DFT results

formula & case & theory & remark & result \\
\hline
abstraction InF$_{3}$(g) + H(g) → InF$_{2}$(g) + HF(g) & - & ωB97M-V//ωB97X-D3(BJ) & - & Eckart-barrier tunneling enhancement factor at the highest saddle point at 100 °C 1; Eckart-barrier tunneling enhancement factor at the highest saddle point at 200 °C 1; Eckart-barrier tunneling enhancement factor at the highest saddle point at 300 °C 1; Eckart-barrier tunneling enhancement factor at the highest saddle point at 400 °C 1 \\
gas-phase reaction Si(CH3)3(NHSi(CH3)3) + Si(OH)(CH3)(OSiH3)2 → Si(CH3)(OSiH3)2(OSi(CH3)3) + Si(CH3)3(NH2) & second reactant: a molecular model of a silanol beside a methyl; surface modeled: a low-k organosilicate & ωB97M-V//ωB97X-D3(BJ) & - & Eckart-barrier tunneling enhancement factor at the highest saddle point at 100 °C 1; Eckart-barrier tunneling enhancement factor at the highest saddle point at 200 °C 1; Eckart-barrier tunneling enhancement factor at the highest saddle point at 300 °C 1; Eckart-barrier tunneling enhancement factor at the highest saddle point at 400 °C 1 \\
gas-phase ligand exchange Pt(CH3)2(cod) + Si2H6 → PtH(CH3)(cod) + CH3SiH2SiH3 & cod: 1,5-cyclooctadiene & ωB97M-V//ωB97X-D3(BJ) & - & Eckart-barrier tunneling enhancement factor at the highest saddle point at 100 °C 1; Eckart-barrier tunneling enhancement factor at the highest saddle point at 200 °C 1; Eckart-barrier tunneling enhancement factor at the highest saddle point at 300 °C 1; Eckart-barrier tunneling enhancement factor at the highest saddle point at 400 °C 1 \\
gas-phase oxidative addition Ru(cod)(CO)2 + H2 → RuH2(cod)(CO)2 & cod: 1,5-cyclooctadiene & ωB97M-V//ωB97X-D3(BJ) & - & Eckart-barrier tunneling enhancement factor at the highest saddle point at 100 °C 1; Eckart-barrier tunneling enhancement factor at the highest saddle point at 200 °C 1; Eckart-barrier tunneling enhancement factor at the highest saddle point at 300 °C 1; Eckart-barrier tunneling enhancement factor at the highest saddle point at 400 °C 1 \\
gas-phase reaction MoO2Br2 + Si(CH3)(OSiH3)3 → MoO2(CH3)Br + SiBr(OSiH3)3 & second reactant: a molecular model of a methyl; surface modeled: a low-k organosilicate & ωB97M-V//ωB97X-D3(BJ) (ωB97X-V for some structures) & another of the model's groups binds in the highest saddle, which may lie too low & Eckart-barrier tunneling enhancement factor at the highest saddle point at 100 °C 1; Eckart-barrier tunneling enhancement factor at the highest saddle point at 200 °C 1; Eckart-barrier tunneling enhancement factor at the highest saddle point at 300 °C 1; Eckart-barrier tunneling enhancement factor at the highest saddle point at 400 °C 1 \\
the gas-phase protolysis MoO2Br2 + (CH3)3CNH2 → MoO2((CH3)3CNH)Br + HBr & - & ωB97M-V//ωB97X-D3(BJ) & - & Eckart-barrier tunneling enhancement factor at the highest saddle point at 100 °C 1.5; Eckart-barrier tunneling enhancement factor at the highest saddle point at 200 °C 1.3; Eckart-barrier tunneling enhancement factor at the highest saddle point at 300 °C 1.2; Eckart-barrier tunneling enhancement factor at the highest saddle point at 400 °C 1.1 \\
gas-phase reaction Si(CH3)2(N(CH3)2)2 + Si(OH)(NH2)3 → Si(CH3)2(N(CH3)2)(OSi(NH2)3) + HN(CH3)2 & second reactant: a molecular model of a silanol on nitride; surface modeled: silicon nitride & ωB97M-V//ωB97X-D3(BJ) & - & Eckart-barrier tunneling enhancement factor at the highest saddle point at 100 °C 1; Eckart-barrier tunneling enhancement factor at the highest saddle point at 200 °C 1; Eckart-barrier tunneling enhancement factor at the highest saddle point at 300 °C 1; Eckart-barrier tunneling enhancement factor at the highest saddle point at 400 °C 1 \\
gas-phase reaction CH3CH2OH + SiH(OSiH3)3 → H2 + Si(OSiH3)3(OCH2CH3) & second reactant: a molecular model of a hydride; surface modeled: silica & ωB97M-V//ωB97X-D3(BJ) & - & Eckart-barrier tunneling enhancement factor at the highest saddle point at 100 °C 2.3; Eckart-barrier tunneling enhancement factor at the highest saddle point at 200 °C 1.6; Eckart-barrier tunneling enhancement factor at the highest saddle point at 300 °C 1.4; Eckart-barrier tunneling enhancement factor at the highest saddle point at 400 °C 1.3 \\
gas-phase oxidative-addition pathway from CuCl + SiH$_{2}$Cl$_{2}$ to Cu(SiH$_{2}$Cl)Cl$_{2}$ & - & ωB97M-V//ωB97X-D3(BJ) & - & Eckart tunnelling factor for the highest-energy transition state of the triplet pathway at 100 °C 1; Eckart tunnelling factor for the highest-energy transition state of the triplet pathway at 200 °C 1; Eckart tunnelling factor for the highest-energy transition state of the triplet pathway at 300 °C 1; Eckart tunnelling factor for the highest-energy transition state of the triplet pathway at 400 °C 1 \\
gas-phase ligand-exchange reaction Rh(CH$_{2}$CHCH$_{2}$)$_{3}$ + SiCl$_{4}$ → Rh(CH$_{2}$CHCH$_{2}$)$_{2}$Cl + SiCl$_{3}$CH$_{2}$CHCH$_{2}$ & - & ωB97M-V//ωB97X-D3(BJ) & - & Eckart-barrier tunneling enhancement factor at the highest saddle point at 100 °C 1; Eckart-barrier tunneling enhancement factor at the highest saddle point at 200 °C 1; Eckart-barrier tunneling enhancement factor at the highest saddle point at 300 °C 1; Eckart-barrier tunneling enhancement factor at the highest saddle point at 400 °C 1 \\
bimolecular gas-phase insertion step SiH$_{2}$ + SiHCl$_{3}$ → SiH$_{3}$SiCl$_{3}$ & - & ωB97M-V//ωB97X-D3(BJ) & - & Eckart-barrier tunneling enhancement factor at the highest saddle point at 100 °C 1; Eckart-barrier tunneling enhancement factor at the highest saddle point at 200 °C 1; Eckart-barrier tunneling enhancement factor at the highest saddle point at 300 °C 1; Eckart-barrier tunneling enhancement factor at the highest saddle point at 400 °C 1 \\
the gas-phase reaction Si(CH3)3(OCH3) + SiH(NH2)3 → SiH(CH3)3 + Si(NH2)3(OCH3) & second reactant: a molecular model of a hydride on nitride; surface modeled: silicon nitride & ωB97M-V//ωB97X-D3(BJ) & - & Eckart-barrier tunneling enhancement factor at the highest saddle point at 100 °C 1; Eckart-barrier tunneling enhancement factor at the highest saddle point at 200 °C 1; Eckart-barrier tunneling enhancement factor at the highest saddle point at 300 °C 1; Eckart-barrier tunneling enhancement factor at the highest saddle point at 400 °C 1 \\
the gas-phase protolysis Pt(CH3)2(cod) + CH3OH → Pt(CH3O)(CH3)(cod) + CH4 & cod: 1,5-cyclooctadiene & ωB97M-V//ωB97X-D3(BJ) & - & Eckart-barrier tunneling enhancement factor at the highest saddle point at 100 °C 4.4; Eckart-barrier tunneling enhancement factor at the highest saddle point at 200 °C 2.3; Eckart-barrier tunneling enhancement factor at the highest saddle point at 300 °C 1.7; Eckart-barrier tunneling enhancement factor at the highest saddle point at 400 °C 1.5 \\
gas-phase oxidative addition MoCp2 + CH4 → MoH(CH3)Cp2 & - & ωB97M-V//ωB97X-D3(BJ) & - & κ$_{Eck}$ at 100 °C for the highest TS along the path on the singlet PES 1.7; κ$_{Eck}$ at 200 °C for the highest TS along the path on the singlet PES 1.4; κ$_{Eck}$ at 300 °C for the highest TS along the path on the singlet PES 1.2; κ$_{Eck}$ at 400 °C for the highest TS along the path on the singlet PES 1.2 \\
gas-phase reaction Si(OCH3)3(CH2CH2CH3) + SiH3OH → Si(OCH3)2(OSiH3)(CH2CH2CH3) + CH3OH & second reactant: a molecular model of a lone silanol, in its smallest model; surface modeled: silica & ωB97M-V//ωB97X-D3(BJ) & - & Eckart-barrier tunneling enhancement factor at the highest saddle point at 100 °C 1.5; Eckart-barrier tunneling enhancement factor at the highest saddle point at 200 °C 1.3; Eckart-barrier tunneling enhancement factor at the highest saddle point at 300 °C 1.2; Eckart-barrier tunneling enhancement factor at the highest saddle point at 400 °C 1.1 \\
the gas-phase ligand exchange PtCl2(CO)2 + AlI3 → PtClI(CO)2 + AlClI2 & - & ωB97M-V//ωB97X-D3(BJ) & - & Eckart-barrier tunneling enhancement factor at the highest saddle point at 100 °C 1; Eckart-barrier tunneling enhancement factor at the highest saddle point at 200 °C 1; Eckart-barrier tunneling enhancement factor at the highest saddle point at 300 °C 1; Eckart-barrier tunneling enhancement factor at the highest saddle point at 400 °C 1 \\
addition MoOCl$_{4}$(g) + HI(g) → Mo(OH)Cl$_{4}$I(g) & - & ωB97M-V//ωB97X-D3(BJ) & - & Eckart-barrier tunneling enhancement factor at the highest saddle point at 100 °C 4.4; Eckart-barrier tunneling enhancement factor at the highest saddle point at 200 °C 2.4; Eckart-barrier tunneling enhancement factor at the highest saddle point at 300 °C 1.8; Eckart-barrier tunneling enhancement factor at the highest saddle point at 400 °C 1.5 \\
ligand-exchange reaction Co(tmeda)Cl$_{2}$(g) + Si$_{2}$H$_{6}$(g) → CoH(tmeda)Cl(g) + SiH$_{3}$SiH$_{2}$Cl(g) & tmeda: tetramethylethylenediamine & ωB97M-V//ωB97X-D3(BJ) & - & Eckart-barrier tunneling enhancement factor at the highest saddle point at 100 °C 1; Eckart-barrier tunneling enhancement factor at the highest saddle point at 200 °C 1; Eckart-barrier tunneling enhancement factor at the highest saddle point at 300 °C 1; Eckart-barrier tunneling enhancement factor at the highest saddle point at 400 °C 1 \\
gas-phase reaction Rh(Me-amd)(CO) + H$_{2}$O → RhH(Me-amd)(OH)(CO) & Me-amd: N,N'-dimethylacetamidinate & ωB97M-V//ωB97X-D3(BJ) & - & Eckart-barrier tunneling enhancement factor at the highest saddle point at 100 °C 2; Eckart-barrier tunneling enhancement factor at the highest saddle point at 200 °C 1.5; Eckart-barrier tunneling enhancement factor at the highest saddle point at 300 °C 1.3; Eckart-barrier tunneling enhancement factor at the highest saddle point at 400 °C 1.2 \\
gas-phase formation of SiBr$_{3}$OCH$_{3}$ and HBr from SiBr$_{4}$ and CH$_{3}$OH by protonolysis & - & ωB97M-V//ωB97X-D3(BJ) & - & Eckart-barrier tunneling enhancement factor at the highest saddle point at 100 °C 1; Eckart-barrier tunneling enhancement factor at the highest saddle point at 200 °C 1; Eckart-barrier tunneling enhancement factor at the highest saddle point at 300 °C 1; Eckart-barrier tunneling enhancement factor at the highest saddle point at 400 °C 1 \\
gas-phase conversion of PtCl₂(CO)₂ to Pt(SiH₃)Cl(CO)₂ via silylation by SiH₄ with release of HCl & - & ωB97M-V//ωB97X-D3(BJ) & - & Eckart-barrier tunneling enhancement factor at the highest saddle point at 100 °C 1; Eckart-barrier tunneling enhancement factor at the highest saddle point at 200 °C 1; Eckart-barrier tunneling enhancement factor at the highest saddle point at 300 °C 1; Eckart-barrier tunneling enhancement factor at the highest saddle point at 400 °C 1 \\
abstraction WOF$_{4}$(g) + H(g) → WOF$_{3}$(g) + HF(g) & - & ωB97M-V//ωB97X-D3(BJ) & - & Eckart-barrier tunneling enhancement factor at the highest saddle point at 100 °C 240; Eckart-barrier tunneling enhancement factor at the highest saddle point at 200 °C 18; Eckart-barrier tunneling enhancement factor at the highest saddle point at 300 °C 5.9; Eckart-barrier tunneling enhancement factor at the highest saddle point at 400 °C 3.4 \\
gas-phase oxidative addition Ir(C2H4)(acac) + H2O → IrH(C2H4)(acac)(OH) & acac: acetylacetonate & ωB97M-V//ωB97X-D3(BJ) & - & Eckart-barrier tunneling enhancement factor at the highest saddle point at 100 °C 1; Eckart-barrier tunneling enhancement factor at the highest saddle point at 200 °C 1; Eckart-barrier tunneling enhancement factor at the highest saddle point at 300 °C 1; Eckart-barrier tunneling enhancement factor at the highest saddle point at 400 °C 1 \\
gas-phase formation of Nb(OOH)F$_{4}$ and HF from NbF$_{5}$ and H$_{2}$O$_{2}$ by protonolysis & - & ωB97M-V//ωB97X-D3(BJ) & - & Eckart-barrier tunneling enhancement factor at the highest saddle point at 100 °C 1.2; Eckart-barrier tunneling enhancement factor at the highest saddle point at 200 °C 1.1; Eckart-barrier tunneling enhancement factor at the highest saddle point at 300 °C 1.1; Eckart-barrier tunneling enhancement factor at the highest saddle point at 400 °C 1.1 \\
gas-phase reaction MoH2Cp2 + Si(NH2)3 → MoHCp2 + SiH(NH2)3 & second reactant: a molecular model of a K centre, which is a threefold Si with an unpaired electron; surface modeled: silicon nitride & ωB97M-V//ωB97X-D3(BJ) & - & Eckart-barrier tunneling enhancement factor at the highest saddle point at 100 °C 1; Eckart-barrier tunneling enhancement factor at the highest saddle point at 200 °C 1; Eckart-barrier tunneling enhancement factor at the highest saddle point at 300 °C 1; Eckart-barrier tunneling enhancement factor at the highest saddle point at 400 °C 1 \\
gas-phase ligand exchange Rh(acac)(cod) + Si2H6 → RhH(cod) + CH3C(O)CHC(CH3)OSiH2SiH3 & acac: acetylacetonate, cod: 1,5-cyclooctadiene & ωB97M-V//ωB97X-D3(BJ) & - & Eckart-barrier tunneling enhancement factor at the highest saddle point at 100 °C 1; Eckart-barrier tunneling enhancement factor at the highest saddle point at 200 °C 1; Eckart-barrier tunneling enhancement factor at the highest saddle point at 300 °C 1; Eckart-barrier tunneling enhancement factor at the highest saddle point at 400 °C 1 \\
the gas-phase reaction Al(CH3)3 + Si(NH2)(OSiH3)3 → Al(NHSi(OSiH3)3)(CH3)2 + CH4 & second reactant: a molecular model of an amino group on oxide; surface modeled: silicon oxynitride & ωB97M-V//ωB97X-D3(BJ) & - & Eckart-barrier tunneling enhancement factor at the highest saddle point at 100 °C 2.6; Eckart-barrier tunneling enhancement factor at the highest saddle point at 200 °C 1.8; Eckart-barrier tunneling enhancement factor at the highest saddle point at 300 °C 1.5; Eckart-barrier tunneling enhancement factor at the highest saddle point at 400 °C 1.4 \\
protolytic cleavage of a ligand from WF$_{6}$ by HN(CH$_{3}$)$_{2}$ yielding W(N(CH$_{3}$)$_{2}$)F$_{5}$ and HF in the gas phase & - & ωB97M-V//ωB97X-D3(BJ) & - & Eckart-barrier tunneling enhancement factor at the highest saddle point at 100 °C 1; Eckart-barrier tunneling enhancement factor at the highest saddle point at 200 °C 1; Eckart-barrier tunneling enhancement factor at the highest saddle point at 300 °C 1; Eckart-barrier tunneling enhancement factor at the highest saddle point at 400 °C 1 \\
abstraction YCl$_{3}$(g) + H(g) → YCl$_{2}$(g) + HCl(g) & - & ωB97M-V//ωB97X-D3(BJ) & - & Eckart-barrier tunneling enhancement factor at the highest saddle point at 100 °C 1; Eckart-barrier tunneling enhancement factor at the highest saddle point at 200 °C 1; Eckart-barrier tunneling enhancement factor at the highest saddle point at 300 °C 1; Eckart-barrier tunneling enhancement factor at the highest saddle point at 400 °C 1 \\
gas-phase silylation Ti(N(CH3)2)3Cp + SiH4 → Ti(N(CH3)2)2(SiH3)Cp + HN(CH3)2 & - & ωB97M-V//ωB97X-D3(BJ) & - & Eckart-barrier tunneling enhancement factor at the highest saddle point at 100 °C 1.3; Eckart-barrier tunneling enhancement factor at the highest saddle point at 200 °C 1.2; Eckart-barrier tunneling enhancement factor at the highest saddle point at 300 °C 1.1; Eckart-barrier tunneling enhancement factor at the highest saddle point at 400 °C 1.1 \\
the gas-phase protolysis WH2Cp2 + CH3OH → WH(CH3O)Cp2 + H2 & - & ωB97M-V//ωB97X-D3(BJ) & - & Eckart-barrier tunneling enhancement factor at the highest saddle point at 100 °C 4.9; Eckart-barrier tunneling enhancement factor at the highest saddle point at 200 °C 2.4; Eckart-barrier tunneling enhancement factor at the highest saddle point at 300 °C 1.7; Eckart-barrier tunneling enhancement factor at the highest saddle point at 400 °C 1.5 \\
gas-phase protolysis Si(CH3)3(N(CH3)2) + CH3OH → Si(CH3)2(N(CH3)2)(OCH3) + CH4 & - & ωB97M-V//ωB97X-D3(BJ) & - & Eckart-barrier tunneling enhancement factor at the highest saddle point at 100 °C 2; Eckart-barrier tunneling enhancement factor at the highest saddle point at 200 °C 1.5; Eckart-barrier tunneling enhancement factor at the highest saddle point at 300 °C 1.3; Eckart-barrier tunneling enhancement factor at the highest saddle point at 400 °C 1.2 \\